Simulation summary

* CsCl-type iron monosilicide, pair of Fe_Si and Si_Fe antisite defects, charge: 0: DFT (r2SCAN) energy required to interchange two atoms on nearby lattice sites 3.96 eV
* Rh2 Ta1 in Pnma, #62, (001) slab, Rh termination above Ta: DFT (r2SCAN) scalar surface stress ½ Tr f (positive if tensile) 2.7 N/m
* Ga1 N1 Ti2 in P6_3/mmc, #194, neutral gallium-site vacancy, Ga-rich: DFT (r2SCAN) unrelaxed defect formation energy 2.86 eV
* Sb4 V5 in I4/m, #87, (100) slab, Sb termination above V: DFT (r2SCAN) surface energy 0.77 J/m2
* LaYCu2Si2 in P-3m1, (0001) surface, ending in CuSi over Y: DFT (r2SCAN) work function Φ 5.00 eV
* CaCr0.5V1.5O4 in P2_1/c, #14, disordered solid solution: r²SCAN+U ⟨d_NN(V–O)⟩ 2.04 Å, ⟨d_NN(Cr–O)⟩ 2.02 Å
* Co3 Ir1 Sc2 in R-3m, #166, (0001) slab, a half layer of Sc termination above Ir and, on the other side, a half layer of Sc termination above 3 Co: DFT (r2SCAN) averaged surface energy E_surf 2.31 J/m2, mean tensile surface stress averaged over in-plane directions 2.3 N/m
* Ag2 Cu1 P1 S4 in I-4, #82, (001) slab, Ag (out of AgCu) termination above 2 S and, on the other side, Cu (out of AgCu) termination above 2 S: DFT (r2SCAN) averaged surface energy E_surf 0.32 J/m2, mean tensile surface stress averaged over in-plane directions 0.1 N/m
* Mg1 Na4 O6 Te1 in C2, #5, hydrogen interstitial: r²SCAN with HSE06 band edges (+/0) level relative to the valence band maximum 3.58 eV, (+/0) level's depth below the conduction band minimum 1.02 eV, (0/-) level relative to the valence band maximum 3.79 eV, (0/-) level's depth below the conduction band minimum 0.81 eV
* chalcopyrite MgSnAs2, tin antisite on the magnesium site: hybrid DFT (HSE06) (remark: further charges may be stable) (2+/+) level relative to the valence band maximum 1.17 eV, (2+/+) level's depth below the conduction band minimum 0.12 eV
* K1 Na2 O15 Si6 Y1 in Imma, #74, sodium antisite on the potassium site: r²SCAN with HSE06 band edges luminescence band width at room temperature for capture of an electron by the defect with charge +1 0.86 eV
* SmMnSi2 in Cmcm, (150) surface, ending in Mn over 2 Si: DFT (r2SCAN) scalar surface stress ½ Tr f (positive if tensile) 0.6 N/m
* scandium orthoarsenate in Cmcm, #63, (001) slab, a half layer of Sc termination above O, from the bulk band edges: DFT (r2SCAN) ionisation energy 6.08 eV
* Al1 P3 Sr3 in Cmce, #64, sulfur on the phosphorus site, site 16g at 0.16 0.2 0.62, in the growth that favours it most: r²SCAN+rVV10 with HSE06 band edges (remark: further charges may be stable) formation energy (E_F = E_g/2) 0.36 eV
* GeSb2Se4 in R-3m, (0001) surface, ending in Se over Sb: r²SCAN+rVV10 out-of-plane displacement of outer selenium atoms (positive away from the slab centre) -0.01 Å
* ZrCuSiAs-type LaZnAsO, (101) slab, As termination above ZnO: DFT (r2SCAN) surface energy 0.85 J/m2
* Ca3 Ir3 Zn1 in Cmcm, #63, (100) slab, Ca3 Ir3 Zn1 termination above Ca3 Ir3 Zn1: DFT (r2SCAN) scalar surface stress ½ Tr f (positive if tensile) 1.2 N/m
* Rh3Bi2Se2 in C2/m: DFT (r2SCAN) d_NN(Rh–Se) 2.41 Å, d_NN(Rh–Bi) 2.74 Å
* Ba2 O8 Sn3 in C2/m, #12, tin self-interstitial: hybrid DFT (HSE06) (+/0) level relative to the valence band maximum 3.82 eV, (+/0) level's depth below the conduction band minimum 0.04 eV
* BiCuS2 in Pnma, (102) surface, ending in S over 2 Cu: r²SCAN+rVV10 surface energy 0.55 J/m2
* ordered Sr0.5Ca1.5Ge in Pmc2_1, #26, arsenic on the germanium site, site 2b at 0.5 0.15 0.28, in the growth that favours it most: r²SCAN with HSE06 band edges formation energy E_f of the defect with charge +1 for a Fermi level at the top of the valence band -0.52 eV, formation energy E_f of the defect with charge 0 for a Fermi level at the top of the valence band 0.29 eV
* monoclinic 6H-perovskite Ba3CaIr2O9, (010) slab, a half layer of Ba2Ca2 termination above O: DFT (r2SCAN) averaged surface energy E_surf 1.00 J/m2, mean tensile surface stress averaged over in-plane directions 0.8 N/m
* 4H-SiC in P63mc, Al on Si's site next to Al on Si's site: DFT (r2SCAN) (0/-) level relative to the valence band maximum 0.06 eV, (-/2-) level relative to the valence band maximum 0.58 eV
* Sr4Ca5 in I4/mmm, (101) surface, ending in SrCa2 over Sr2Ca: DFT (r2SCAN) out-of-plane displacement of outer strontium atoms (positive away from the slab centre) 0.03 Å, out-of-plane displacement of outer calcium atoms (positive away from the slab centre) -0.23 Å